First-principles data

* ScTcSi (Pnma): r²SCAN magnetic moment per atom 0.00 μB/atom
* RbGeBr3 (Cc): HSE06 calculated direct band gap 2.01 eV
* AcPtSb (F-43m): r²SCAN theoretical density 10.38 g/cm3, E_hull (compound itself excluded from the hull) 152 meV atom⁻¹, atomization energy per atom 5.09 eV atom⁻¹, N(E_F) 0.00 per eV per atom
* Ba2PrNbO6 (R-3): r²SCAN (remark: 4f levels left out) calculated direct band gap 3.62 eV
* rhombohedral perovskite LaGaO3: HSE06 E_form -2.79 eV atom⁻¹
* VRh (Cmmm): r2SCAN+rVV10 theoretical density 9.60 g/cm3, E_hull (compound itself excluded from the hull) -43 meV atom⁻¹, atomization energy per atom 5.82 eV atom⁻¹, N(E_F) 0.46 per eV per atom
* ThAu2(11-22) (P6/mmm): r²SCAN WF 3.45 eV
* Tl2CuRhCl6 (I4/m): r²SCAN theoretical density 5.68 g/cm3, E_hull (compound itself excluded from the hull) 2 meV atom⁻¹, atomization energy per atom 3.08 eV atom⁻¹
* MoC electrode on the HfO2/SiO2 bilayer (2.2 nm/1 nm) with 1 tantalum and 3 titanium atoms at the contact plane and 2 yttrium atom(s) at the cap plane: GGA-PBE work of separation per unit area 5.26 J m-2
* BaY2In3 (P4/mmm): GGA-PBE theoretical density 6.03 g/cm3, E_hull (compound itself excluded from the hull) 16 meV atom⁻¹, atomization energy per atom 3.34 eV atom⁻¹, N(E_F) 0.70 per eV per atom
* chalcopyrite CuGaS2: r²SCAN E_form -0.71 eV atom⁻¹
* Ca2AuSi (Amm2): r²SCAN E_form -0.65 eV atom⁻¹
* ScZrNi2Pb2 (P21/m): r²SCAN magnetic moment per atom 0.00 μB/atom
* Tb3Cu4Sn4 (Immm): r²SCAN (remark: 4f levels left out) calculated E_g 0.00 eV
* SrLaCuO4 (I4mm), NM calculation: r²SCAN E_form -2.47 eV atom⁻¹
* AgScS2 (Cm): r²SCAN volume 19.6 Å³/atom
* CsAu3Sn4 (P-3m1): r²SCAN E_form -0.18 eV atom⁻¹
* Ac3SbSe3 (Cc): r2SCAN+rVV10 E_form -2.13 eV atom⁻¹
* gamma-MoC(10-10) (P-6m2): RPBE ΔE_N (RPBE) -1.11 eV
* Mo2O5Cl2 (C2): r2SCAN+D4 theoretical density 3.68 g/cm3
* Hf2Ti5Al13 (Pmmm), compare: mixture: LDA calculated LDA band gap 0.00 eV
* NdNi4In (F-43m): r²SCAN E_form -0.29 eV atom⁻¹
* Ni4BiSb3 (P-6m2): r²SCAN calculated E_g 0.00 eV
* La2Al12H (Amm2), no spin: r²SCAN calculated E_g 0.00 eV
* LaNi4Cu (P-6m2): r²SCAN magnetic moment per atom 0.17 μB/atom
* PbThF8 (Pc): r2SCAN+rVV10 magnetic moment per atom 0.00 μB/atom
* Zr2Al3 (Fdd2): r²SCAN theoretical density 4.70 g/cm3, E_hull (compound itself excluded from the hull) 8 meV atom⁻¹, atomization energy per atom 5.00 eV atom⁻¹, N(E_F) 0.49 per eV per atom [experimental value: density = 4.7 g/cm³ (X-ray density)]
* Zr2AlGeBi2 (P-4m2): r²SCAN magnetic moment per atom 0.00 μB/atom
* Ni3Sb2Se2 (P-3m1): r²SCAN volume 18.0 Å³/atom
* Na3YCl6 (C2): r2SCAN+rVV10 magnetic moment per atom 0.00 μB/atom
* SnS:K (50% SnSe, [K] = 10^17.5 cm⁻³, growth temperature 470 °C, anion share 0.9): HSE (33% exact exchange) with charged-cell correction acceptor level measured from the valence-band edge 0.00328 eV
* MAX-phase Zr2InN: r2SCAN+rVV10 calculated E_g 0.00 eV